DFT (PBEsol) gives rhombohedral C2NbSi in R3m, No. 160 a cell volume per atom of 12 Å3/atom.